Crystal; System; Method; Remark; Result
substrate-free Hf0.5Zr0.5O2 film with a thickness of 4 cation layers, cut parallel to the (101) plane of the polar Pca21 crystal; polar axis [001], Hf planes alternating with Zr planes, 1×2 cell, 1 × (O²⁻ adsorbed on the + face, O²⁻ removed from the − face) per 74 Å² cell; r2SCAN on r2SCAN+rVV10 geometries; "not checked against measurements; it may have no barrier to the lower form; only metastable"; "surface energy (mean of both faces) 1.8 J m⁻²; relative energy with the bulk monoclinic (P21/c) phase set to zero 1088.4 meV per cation; energy change relative to the bare film per pair of surface charges added (negative = favorable) -0.324 eV; vacuum level difference between the polar faces (positive minus negative) 0.17 eV"
slab model of the monoclinic ZrO2 (110) surface (P21/c, free-standing, 8 cation layers); pristine surfaces, ε_biaxial = +3%; HSE06 on r2SCAN+rVV10 geometries; not checked against measurements; "surface energy (mean of both faces, relative to the equally strained crystal) 1.3 J m⁻²; energy with respect to strain-free monoclinic bulk (P21/c) 472.9 meV per cation; bulk energy difference ΔE (equally strained parent crystal minus unstrained monoclinic P21/c) 60.8 meV per cation; absolute vacuum-level difference between the two surfaces 0.00 eV"
a free-standing (-101) film of 8 cation layers cut from monoclinic (P21/c) HfO2; with 1 × (O replaced by NH) on each face per 35 Å² cell; HSE06 on r2SCAN+rVV10 geometries; not checked against measurements; "surface energy (mean of both faces, relative to the crystal and free NH3 and H2O at 0 K) 1.9 J m⁻²; relative energy ΔE with the bulk m-phase (P21/c) and isolated NH3 and H2O at 0 K as reference states 507.5 meV per cation; reaction energy relative to the bare film per O replaced by NH, with NH3 consumed and H2O released (negative if favorable) 0.883 eV"